DFT results

- CuAl2-type iron distannide: DFT (r2SCAN) spectral width of the hyperbolic region 0.00 eV, CIE 1976 a,b chroma 3, lightness in CIE L*a*b* colour space 84, a* (CIE 1976 L*a*b*) 1, b* -3, minimum ħω_p over polarizations 2.57 eV
- Ba1 Be1 F1 O4 P1 (space group Cc): DFT (r2SCAN) magnetization M 0.00 μB/atom
- Mg4 S1 Te3 (space group Pmm2): hybrid DFT (HSE06) calculated band gap 2.64 eV
- Cu2GaAlSe2S2 (space group C2): B3LYP average volume per atom 21.3 Å³ per atom
- Ba2Ru3O8 (space group C2/m): DFT (r2SCAN) bulk modulus K 118 GPa
- Zr2AlN (space group P63/mmc): DFT (r2SCAN) intrinsic resistivity at 300 K 24.6 μΩ cm
- Er1 I1 Te1 (space group Pmmn): r2SCAN+rVV10 lattice contribution to the thermal conductivity at 300 K, maximized over direction (Boltzmann equation, r2SCAN functional) 4.40 W/(m K)
- Ba1 Mn1 O6 Te1 (space group P312): r2SCAN+U largest local moment 2.63 μB, μ0M 0.00 T, ferromagnetic stabilization energy relative to the lowest competing magnetic order -1 meV per magnetic atom
- FeSi3 (space group P21/m), (10-1) surface, no spin: DFT (r2SCAN) WF 4.62 eV
- orthorhombic barium orthosilicate, gap: HSE06, wavelength: 589, thickness: 500: r2SCAN with independent particles and HSE06's gap, where absorption reaches 1 per μm photon energy at α = 1 × 10⁴ cm⁻¹ 6.72 eV
- MgBe2Te3 (space group Cc): r2SCANh E_f -0.66 eV per atom
- magnesium bismuthate (space group P-31m): hybrid DFT (HSE06) E_f -1.09 eV per atom
- Mg1 Sc5 Zn6 (space group Immm): DFT (r2SCAN) average volume per atom 18.2 Å³ per atom
- Mg1 Mo2 O4 (space group Fd-3m): HSE06, on the structure from r2SCAN+U+rVV10, of the electrons alone, at long wavelengths refractive index anisotropy (Δn) 0.000, refractive index n 2.229
- (20-1)-oriented B1 C1 Dy2 surface (space group C2/m): DFT (r2SCAN) WF 3.48 eV
- (20-1)-oriented Mo1 N2 Y1 surface (space group P-1): DFT (r2SCAN) surface energy γ 1.13 J m⁻²